{"compound": "Ru2FeAl", "space_group": "Fm-3m", "system": "magnetic configuration: parallel", "method": "HSE", "net spin moment [μ_B/atom]": 0.81}
{"compound": "CoAgRu6", "space_group": "P2/m", "method": "AM05", "net spin moment [μ_B/atom]": 0.17}
{"compound": "C10H22MnN4O16P4", "space_group": "P-1", "system": "pressurized to 2.5 GPa", "method": "HSE", "net spin moment [μ_B/atom]": 0.09}
{"compound": "AuCu3-type PuAl3", "method": "LDA", "remark": "not the ground state", "net spin moment [μ_B/atom]": 1.34}
{"compound": "TiMo3S2Se4Te2", "space_group": "P3m1", "method": "GGA-PBEsol", "remark": "doubtful: the smearing may have much effect on the result", "net spin moment [μ_B/atom]": 0.00}
{"compound": "K2LiNiF6", "space_group": "Fm-3m", "method": "r²SCAN", "net spin moment [μ_B/atom]": 0.00}
{"compound": "Sr2MnTaO6", "space_group": "Fm-3m", "method": "r²SCAN+SOC", "net spin moment [μ_B/atom]": 0.40}
{"compound": "NaCl-type NpN", "method": "GGA-PBEsol", "net spin moment [μ_B/atom]": 1.40, "experiment": "saturation moment per atom 0.7 μB (NaCl type)"}
{"compound": "VAg5", "space_group": "P2/m", "system": "pressurized to 1.5 GPa", "method": "GGA-PBEsol", "net spin moment [μ_B/atom]": 0.00}
{"compound": "Co4NiCu3", "space_group": "R-3m", "method": "LDA+SOC", "net spin moment [μ_B/atom]": 0.78}
{"compound": "Sc2MnAuC", "space_group": "P4/mmm", "method": "PBEsol+SOC", "remark": "not the ground state; doubtful", "net spin moment [μ_B/atom]": 0.23}
{"compound": "Cs2NiF5", "space_group": "P4/mmm", "method": "rMS-RPBEl", "net spin moment [μ_B/atom]": 0.00}
{"compound": "Fe2Ni9Pb", "space_group": "P4/mmm", "system": "in the unit cell of Fe2Ni9Ge", "method": "r²SCAN", "net spin moment [μ_B/atom]": 0.94}
{"compound": "Cd4MnPd5", "space_group": "P4/mmm", "system": "AFM stacking of FM (100) layers", "method": "r²SCAN", "net spin moment [μ_B/atom]": 0.00}
{"compound": "BaMnOsO6", "space_group": "P312", "system": "uud spin arrangement", "method": "B1WC", "net spin moment [μ_B/atom]": 0.11}
{"compound": "Cd2CrAl3O8", "space_group": "R-3m", "method": "GGA-PBEsol", "net spin moment [μ_B/atom]": 0.21}
{"compound": "NbCo3NiAg", "space_group": "R3m", "system": "at 4 GPa", "method": "GGA-PBEsol", "net spin moment [μ_B/atom]": 0.36}
{"compound": "NiBi2O6", "space_group": "P42/mnm", "system": "AFM stacking of FM (001) layers", "method": "r²SCAN", "net spin moment [μ_B/atom]": 0.00}
{"compound": "LaFe2Ga", "space_group": "P63/mmc", "method": "LDA", "net spin moment [μ_B/atom]": 0.40}
{"compound": "Gd3SnC", "space_group": "Pm-3m", "method": "GGA-PBEsol", "net spin moment [μ_B/atom]": 4.28}
{"compound": "CuNi5Mn2", "space_group": "I4/mmm", "method": "LDA", "net spin moment [μ_B/atom]": 1.03}
{"compound": "CoNi4Al5", "space_group": "P3m1", "system": "pressurized to 2 GPa", "method": "MS1", "net spin moment [μ_B/atom]": 0.21}
{"compound": "EuCuSCl", "space_group": "P4/nmm", "method": "GGA-PBEsol", "net spin moment [μ_B/atom]": 1.74}
{"compound": "Fe2Ni3Pd4", "space_group": "C2/m", "method": "GGA-PBEsol", "net spin moment [μ_B/atom]": 1.01}
{"compound": "TiMnPtIn", "space_group": "F-43m", "method": "r²SCAN", "remark": "doubtful", "net spin moment [μ_B/atom]": 0.73}
{"compound": "Ti2CrIr2CuGa2", "space_group": "Fmm2", "method": "BEEF-vdW", "net spin moment [μ_B/atom]": 0.14}
{"compound": "MnSO4", "space_group": "Cmcm", "system": "-3.6% equibiaxial strain in (001)", "method": "SCAN", "net spin moment [μ_B/atom]": 0.83}
{"compound": "V4CdO10", "space_group": "Amm2", "system": "[001] axis strained uniaxially by +1.5%", "method": "HSE12", "net spin moment [μ_B/atom]": 0.13}
{"compound": "MnSe", "space_group": "P-3m1", "system": "-2% equibiaxial strain in (0001)", "method": "LDA (VWN)", "net spin moment [μ_B/atom]": 0.00}
{"compound": "CdCr2VO6", "space_group": "R3", "system": "[11-20] axis strained uniaxially by +3%", "method": "GGA-PBEsol", "net spin moment [μ_B/atom]": 0.70}
{"compound": "CoZn", "space_group": "Pmmn", "method": "GGA-PBEsol", "net spin moment [μ_B/atom]": 0.62}
{"compound": "MoAg7", "space_group": "I4/mmm", "method": "r²SCAN", "remark": "not the ground state", "net spin moment [μ_B/atom]": 0.00}